Calculated properties

With scalar-relativistic r2SCAN, we obtain for an isolated neutral Ne–Fe atom pair (pair potential normalized to the Coulomb repulsion of the bare nuclei, lowest electronic state obtained) (remark: not checked against measurements) a screening function Φ(R = 0.15 Å) of 0.361, a screening function Φ(R = 0.2 Å) of 0.274, a screening function Φ(R = 0.25 Å) of 0.214, a screening function Φ(R = 0.3 Å) of 0.172, a screening function Φ(R = 0.35 Å) of 0.140 and a screening function Φ(R = 0.4 Å) of 0.110. With scalar-relativistic r2SCAN, we obtain for an isolated pair of neutral V and Ir atoms (lowest electronic state found, the interaction energy over the bare nuclei's repulsion) (remark: not checked against measurements; r2SCAN's free V atom has a configuration that isn't the lowest in CCSD(T); lacks spin-orbit coupling, which matters here) a screening function Φ(R = 1.6 Å) of -3.95e-06 and a screening function Φ(R = 1.8 Å) of -0.000254. With scalar-relativistic r2SCAN, we obtain for an isolated pair of neutral Cl and Os atoms (lowest electronic state found, the interaction energy over the bare nuclei's repulsion) (remark: not checked against measurements) a screening function Φ(R = 0.7 Å) of 0.0216, a screening function Φ(R = 0.8 Å) of 0.0149 and a screening function Φ(R = 0.9 Å) of 0.0102. With scalar-relativistic r2SCAN, we obtain for an isolated neutral B–Nb atom pair (pair potential normalized to the Coulomb repulsion of the bare nuclei, lowest electronic state obtained) (remark: not checked against measurements) a screening function Φ(R = 0.9 Å) of 0.0174, a screening function Φ(R = 1 Å) of 0.0115, a screening function Φ(R = 1.1 Å) of 0.00729, a screening function Φ(R = 1.2 Å) of 0.00437, a screening function Φ(R = 1.3 Å) of 0.00234 and a screening function Φ(R = 1.4 Å) of 0.000886. Calculations on an isolated neutral Ta–Au atom pair (pair potential normalized to the Coulomb repulsion of the bare nuclei, lowest electronic state obtained) with scalar-relativistic r2SCAN (remark: not checked against measurements; lacks spin-orbit coupling, which matters here) yield a screening function Φ(R = 1.1 Å) of 0.00248, a screening function Φ(R = 1.2 Å) of 0.00169, a screening function Φ(R = 1.3 Å) of 0.00115, a screening function Φ(R = 1.4 Å) of 0.000773, a screening function Φ(R = 1.5 Å) of 0.000512 and a screening function Φ(R = 1.6 Å) of 0.000330. Calculations on an isolated neutral He–Ta atom pair (pair potential normalized to the Coulomb repulsion of the bare nuclei, lowest electronic state obtained) with scalar-relativistic r2SCAN (remark: not checked against measurements) yield a screening function Φ(R = 0.1 Å) of 0.431, a screening function Φ(R = 0.125 Å) of 0.368, a screening function Φ(R = 0.15 Å) of 0.317, a screening function Φ(R = 0.2 Å) of 0.234, a screening function Φ(R = 0.25 Å) of 0.177 and a screening function Φ(R = 0.3 Å) of 0.138. With scalar-relativistic r2SCAN, we obtain for an isolated pair of neutral He and Tl atoms (lowest electronic state found, the interaction energy over the bare nuclei's repulsion) (remark: not checked against measurements) a screening function Φ(R = 0.1 Å) of 0.422, a screening function Φ(R = 0.125 Å) of 0.359, a screening function Φ(R = 0.15 Å) of 0.306, a screening function Φ(R = 0.2 Å) of 0.227, a screening function Φ(R = 0.25 Å) of 0.175 and a screening function Φ(R = 0.3 Å) of 0.140. With scalar-relativistic r2SCAN, we obtain for an isolated neutral Y–Rh atom pair (pair potential normalized to the Coulomb repulsion of the bare nuclei, lowest electronic state obtained) (remark: not checked against measurements) a screening function Φ(R = 0.7 Å) of 0.0238, a screening function Φ(R = 0.8 Å) of 0.0164, a screening function Φ(R = 0.9 Å) of 0.0110, a screening function Φ(R = 1 Å) of 0.00723, a screening function Φ(R = 1.1 Å) of 0.00476 and a screening function Φ(R = 1.2 Å) of 0.00309. With scalar-relativistic r2SCAN, we obtain for an isolated pair of neutral Zr and Os atoms (lowest electronic state found, the interaction energy over the bare nuclei's repulsion) (remark: not checked against measurements; r2SCAN's free Zr atom has a configuration that isn't the lowest in CCSD(T); lacks spin-orbit coupling, which matters here) a screening function Φ(R = 1.8 Å) of -0.000166 and a screening function Φ(R = 2 Å) of -0.000257. Calculations on an isolated neutral Tc–Lu atom pair (pair potential normalized to the Coulomb repulsion of the bare nuclei, lowest electronic state obtained) with scalar-relativistic r2SCAN (remark: not checked against measurements; r2SCAN's free Tc atom has a configuration that isn't the lowest in CCSD(T)) yield a screening function Φ(R = 1.8 Å) of 6.33e-06 and a screening function Φ(R = 2 Å) of -9.13e-05. Calculations on an isolated neutral Ni–Ru atom pair (pair potential normalized to the Coulomb repulsion of the bare nuclei, lowest electronic state obtained) with scalar-relativistic r2SCAN (remark: not checked against measurements) yield a screening function Φ(R = 0.3 Å) of 0.133, a screening function Φ(R = 0.35 Å) of 0.105, a screening function Φ(R = 0.4 Å) of 0.0828, a screening function Φ(R = 0.45 Å) of 0.0664, a screening function Φ(R = 0.5 Å) of 0.0542 and a screening function Φ(R = 0.6 Å) of 0.0346. With scalar-relativistic r2SCAN, we obtain for an isolated pair of neutral Zr and Ta atoms (lowest electronic state found, the interaction energy over the bare nuclei's repulsion) (remark: not checked against measurements) a screening function Φ(R = 0.8 Å) of 0.0112, a screening function Φ(R = 0.9 Å) of 0.00762 and a screening function Φ(R = 1 Å) of 0.00515. Calculations on an isolated neutral V–I atom pair (pair potential normalized to the Coulomb repulsion of the bare nuclei, lowest electronic state obtained) with scalar-relativistic r2SCAN (remark: not checked against measurements; r2SCAN's free V atom has a configuration that isn't the lowest in CCSD(T)) yield a screening function Φ(R = 1.6 Å) of 0.00130, a screening function Φ(R = 1.8 Å) of 0.000457, a screening function Φ(R = 2 Å) of -2.94e-05 and a screening function Φ(R = 2.2 Å) of -0.000298. With scalar-relativistic r2SCAN, we obtain for an isolated neutral Ag–Tl atom pair (pair potential normalized to the Coulomb repulsion of the bare nuclei, lowest electronic state obtained) (remark: not checked against measurements; lacks spin-orbit coupling, which matters here) a screening function Φ(R = 2 Å) of 8.74e-05, a screening function Φ(R = 2.2 Å) of -1.5e-05 and a screening function Φ(R = 2.4 Å) of -6.47e-05. Calculations on an isolated neutral Cu–I atom pair (pair potential normalized to the Coulomb repulsion of the bare nuclei, lowest electronic state obtained) with scalar-relativistic r2SCAN (remark: not checked against measurements) yield a screening function Φ(R = 0.7 Å) of 0.0227, a screening function Φ(R = 0.8 Å) of 0.0157, a screening function Φ(R = 0.9 Å) of 0.0107, a screening function Φ(R = 1 Å) of 0.00717, a screening function Φ(R = 1.1 Å) of 0.00483 and a screening function Φ(R = 1.2 Å) of 0.00326. Calculations on an isolated neutral Br–Nb atom pair (pair potential normalized to the Coulomb repulsion of the bare nuclei, lowest electronic state obtained) with scalar-relativistic r2SCAN (remark: not checked against measurements) yield a screening function Φ(R = 2.2 Å) of -0.000376.